DFT results

r²SCAN run on Ba2Bi (space group I4/mmm), (1 0 0) facet, 10.4 Å film finished: density of states within about 0.2 eV of the Fermi level = 0.567 states/eV per atom
HSE run on Ti2NbSi6 (space group C222), (0 0 1) facet, 19.7 Å film finished: density of states within about 0.2 eV of the Fermi level = 0.337 states/eV per atom
optB88-vdW run on LaPdGaAl2 (space group Imm2) finished: density of states within about 0.2 eV of the Fermi level = 0.462 states/eV per atom
AM05 run on In2Ga2STe3 (space group R3m), (11-20) surface, 8.3 Å film finished: density of states within about 0.2 eV of the Fermi level = 0.290 states/eV per atom
DFT-LDA run on YPt2Si (space group Pnma), (100) surface, 7.3 Å film finished: density of states within about 0.2 eV of the Fermi level = 0.732 states/eV per atom
AM05 run on Hf4GeC2Bi (space group P-6m2) finished: density of states within about 0.2 eV of the Fermi level = 0.412 states/eV per atom
r2SCAN+rVV10 run on Ag2MoBr6 (space group R-3), sheet, 2 layers finished: density of states within about 0.2 eV of the Fermi level = 0.610 states/eV per atom, spin polarisation near the Fermi level = 93.84 %, largest spin moment on one atom = 1.967 μB
rev-vdW-DF2 run on Cu4As (space group I4/m), (1 0 1) facet, 9.3 Å film finished: density of states within about 0.2 eV of the Fermi level = 0.268 states/eV per atom
GGA-PBEsol run on La2AlSi (space group P21/m), (1 0 0) facet, 5.8 Å film finished: density of states within about 0.2 eV of the Fermi level = 1.300 states/eV per atom
vdW-DF3-opt1 run on HfV3C4 (space group R-3m) finished: density of states within about 0.2 eV of the Fermi level = 0.495 states/eV per atom
HSE run on Rh2In3 (space group P-3m1) finished: density of states within about 0.2 eV of the Fermi level = 0.528 states/eV per atom
GGA-PBEsol run on Mg4PdAl (space group I422), (1 0 0) facet, 10.1 Å film (remark: doubtful) finished: density of states within about 0.2 eV of the Fermi level = 0.456 states/eV per atom
HSE run on MnFeHfSi2 (space group I-4m2) finished: density of states within about 0.2 eV of the Fermi level = 0.251 states/eV per atom, spin polarisation near the Fermi level = 22.08 %, largest spin moment on one atom = 3.157 μB
GGA-PBEsol run on Sr2ZnAl3 (space group Cm), (0 1 0) facet, 7.0 Å film finished: density of states within about 0.2 eV of the Fermi level = 0.721 states/eV per atom
HISS run on tetragonal chromium monoboride finished: density of states within about 0.2 eV of the Fermi level = 0.377 states/eV per atom
HISS run on Ta4Nb (space group I4/m), (0 0 1) facet, 8.2 Å film (remark: doubtful) finished: density of states within about 0.2 eV of the Fermi level = 0.583 states/eV per atom